{"formula": "In-Ga-O in the amorphous phase (In:Ga at. ratio 2:1)", "case": "In atom (bonded to 6 O; 2.63 Å from the defect) at interstitial H (charge +1; as a hydroxyl; nearest metals In at 2.5 Å, Ga at 2.6 Å, In at 2.6 Å, Ga at 2.8 Å and In at 2.8 Å)", "xc": "LAK on r2SCAN geometries", "remark": "such values missed their lab check, which had only other elements; a learned potential made the glass; the sign means little, as η is near 1", "¹¹⁵In quadrupolar coupling constant C_Q [MHz]": 68}
{"formula": "amorphous mixed oxide of indium, gallium and zinc in the atomic proportions 10:1:1", "case": "In atom (bonded to 5 O; 2.84 Å from the defect) at interstitial H (charge +1; as a hydroxyl; nearest metals Zn at 2.5 Å, In at 2.7 Å, In at 2.8 Å, In at 2.8 Å and In at 3.4 Å)", "xc": "HSE06 on r2SCAN geometries", "remark": "such values missed their lab check, which had only other elements; a learned potential made the glass", "¹¹⁵In quadrupolar coupling constant C_Q [MHz]": -352}
{"formula": "amorphous In-Ga-Zn oxide (In:Ga:Zn = 4:1:1)", "case": "In atom (bonded to 5 O at 2.10 to 2.22 Å), defect-free, quenched sample 6", "xc": "r2SCAN with semicore states", "remark": "such values missed their lab check, which had only other elements; a learned potential made the glass", "¹¹⁵In quadrupolar coupling constant C_Q [MHz]": 338}
{"formula": "In-Ga-O in the amorphous phase (In:Ga at. ratio 3:1)", "case": "In atom (bonded to 5 O at 2.05 to 2.30 Å), quenched structure 6, no defects", "xc": "LAK on r2SCAN geometries", "remark": "such values missed their lab check, which had only other elements; a learned potential made the glass; the sign means little, as η is near 1", "¹¹⁵In quadrupolar coupling constant C_Q [MHz]": -266}
{"formula": "In-Zn-O in the amorphous phase (In:Zn at. ratio 2:1)", "case": "In atom (with a share of the trapped electrons; neighbours O at 2.04, 2.19 and 2.51 Å; nearest metal In at 2.88 Å; 2.97 Å from the defect) at an O vacancy holding one H (charge -1; as H on metal; the missing O was bonded to 3 In; nearest metals In at 1.8 Å, In at 2.0 Å, In at 3.0 Å, In at 3.5 Å and Zn at 3.5 Å)", "xc": "HSE06 on r2SCAN geometries", "remark": "such values missed their lab check, which had only other elements; a learned potential made the glass; it may ionize in a larger cell; metals trap two of the electrons, and in HSE06 such forms are almost never as stable as charge +1; includes a lasting rearrangement of the glass", "¹¹⁵In quadrupolar coupling constant C_Q [MHz]": -522, "asymmetry parameter η of the electric field gradient tensor": 0.79}
{"formula": "amorphous In-Ga-Zn oxide (In:Ga:Zn = 3:1:2)", "case": "In atom (bonded to 6 O; 3.87 Å from the defect) at interstitial H (charge -1; as H on metal; nearest metals Zn at 1.6 Å, Zn at 1.8 Å, Zn at 3.0 Å, Zn at 3.6 Å and Ga at 3.7 Å)", "xc": "LAK on r2SCAN geometries", "remark": "such values missed their lab check, which had only other elements; a learned potential made the glass; usually not the lowest form at this charge; includes a lasting rearrangement of the glass", "¹¹⁵In quadrupolar coupling constant C_Q [MHz]": 175}
{"formula": "amorphous In-Zn oxide (In:Zn = 1:1)", "case": "In atom (bonded to 6 O; 3.43 Å from the defect) at interstitial H (charge +1; as a hydroxyl; nearest metals Zn at 2.5 Å, In at 2.6 Å, In at 2.6 Å, In at 2.7 Å and In at 3.1 Å)", "xc": "r2SCAN meta-GGA", "remark": "such values missed their lab check, which had only other elements; a learned potential made the glass; includes a lasting rearrangement of the glass", "¹¹⁵In quadrupolar coupling constant C_Q [MHz]": 175, "asymmetry parameter η of the electric field gradient tensor": 0.84}
{"formula": "amorphous In-Zn oxide (In:Zn = 5:1)", "case": "In atom (bonded to 6 O; 3.58 Å from the defect) at an O vacancy (charge +2; the missing O was bonded to 4 In; nearest metals In at 1.8 Å, In at 2.4 Å, In at 2.9 Å, In at 3.0 Å and Zn at 3.2 Å)", "xc": "HSE06 on r2SCAN geometries", "remark": "such values missed their lab check, which had only other elements; a learned potential made the glass", "¹¹⁵In quadrupolar coupling constant C_Q [MHz]": -216}